crystal; symmetry; system; method; remark; result
wurtzite AlN; P63mc; Ca on Al's site next to O on N's site, charge +1, spin 1/2, about C1 symmetry, nucleus: N with 4 Al at 1.86 to 1.90 Å, 2.8 Å from the atom with the most spin; r2SCAN on HSE06 geometries; -; "C_Q(¹⁴N) 0.21 MHz; net spin within the atom's Voronoi cell 0.069 electrons"
c-boron nitride; -; Mg on the B site neighboring Be on the B site, charge -1, spin 1/2, about Cs symmetry, nucleus: N with 3 B at 1.53 to 1.54 Å and 1 Be at 1.67 Å, 2.42 Å from the atom with the most spin; r2SCAN on HSE06 geometries; -; "C_Q(¹⁴N) -1.05 MHz; net spin within the atom's Voronoi cell 0.124 electrons"
wurtzite GaN; P63mc; Mg on Ga's site next to Mn on Ga's site, charge +1, spin 1, about Cs symmetry, nucleus: N with 1 Mn at 1.76 Å, 2 Ga at 2.02 Å and 1 Mg at 2.14 Å, 1.76 Å from the atom with the most spin; r2SCAN on HSE06 geometries; the sign means little, as η is near 1; C_Q(¹⁴N) 1.28 MHz
β-Si3N4; P63/m; C on Si's site next to Ge on Si's site, charge -1, spin 1/2, about C1 symmetry, nucleus: N with 2 Si at 1.63 Å, 2.45 Å from the atom with the most spin; r2SCAN on HSE06 geometries; -; "C_Q(¹⁴N) 0.82 MHz; net spin within the atom's Voronoi cell 0.032 electrons"
Si2N2O; Cmc21; vanadium (V, which isn't a vacancy) on Si's site, charge -1, spin 1, about C1 symmetry, nucleus: N with 2 Si at 1.67 Å and 1 V at 1.95 Å, 1.95 Å from the atom with the most spin; r2SCAN on HSE06 geometries; the sign means little, as η is near 1; C_Q(¹⁴N) -1.16 MHz